With transition-state theory on rev-vdW-DF2//r²SCAN+rVV10, we obtain for the reaction [C4H10O3P]H* + HfI4 → [C4H10O3P]HfI3* + HI at a full inhibitor layer of butylphosphonic acid (bound by BuPO3H2 + OH* → PC4H10O3* + H2O; 3.3 per nm²) on a-HfO2 (6.7 OH/nm²) (1.19 nm² cell, gas at 10 Pa) (remark: not checked against measurements; from a constrained structure, not a true saddle; one patch of a glass that a learned potential made; the top may be a constrained point on the way into the layer; with estimated vibrations) a log₁₀ of the net reaction rate per surface site (s⁻¹) at 150 °C, side reactions ignored of -1.2, a log₁₀ of the net reaction rate per surface site (s⁻¹) at 250 °C, side reactions ignored of -1.3 and a log₁₀ of the net reaction rate per surface site (s⁻¹) at 350 °C, side reactions ignored of -1.4.